DFT results

compound, space group, functional, remark, electron effective mass m* [mₑ]
In3GaAl2P6, Pmm2, mBEEF, -, 0.18
Ac2NSeI, C2/m, PBEsol, -, 0.33
Ca₂AsN₃, "Cmc2₁, orthorhombic", r²SCAN+D4, -, 0.92
Rb₂SnCd₂Te₄, "C2/m, monoclinic", PBEsol, -, 0.26
ZrPbPtS₆, "P3m1, trigonal", mTASK, -, 0.67
Zn3In3AsP2Te3, Cm, BLYP+D3, -, 0.04
Mg₆HgO₇, "R3̄m, rhombohedral", PBEsol, -, 0.59
Ba₂Sb₂O₅, "P2₁/c, monoclinic", r2SCAN, -, 0.58
Pb6S3Se2Te, C2/m, r2SCAN, doubtful, 0.17
MgAl₂Se₄, "P4̄2m, tetragonal", r2SCAN, -, 0.23
GaAl₂B₂N₅, "R3m, rhombohedral", vdW-DF2, -, 0.44
Ge3Si11, R3m, LDA, -, 0.26
KAlTe2, C2, WC, -, 0.75
HgAlSCl, "P3m1, trigonal", vdW-DF3-opt2, -, 0.34
KSrSb, "P4/nmm, tetragonal", PBEsol, -, 0.22
BaPb2O3, Immm, PBEsol, -, 0.26